Computed values

According to r2SCAN ΔSCF on r2SCAN+rVV10 geometries, a surface In atom (bonded to 6 O; 1.0 Å below the adsorbate-free surface's top heavy atom) beside reacted WF6 (split into F5W (on In and O) and F (on In)) on C-type (bixbyite) In2O3(111) without adsorbates (θ = 0.56 nm⁻²) (remark: its lab check passed, but had no case like this; other products may be lower) has a XPS chemical shift of In 3d5/2 from the substrate component of 0.08 eV, an initial-state In 3d5/2 chemical shift referenced to the substrate signal of -0.06 eV and a final-state component of the In 3d5/2 CLS (referenced to the substrate line) of 0.14 eV.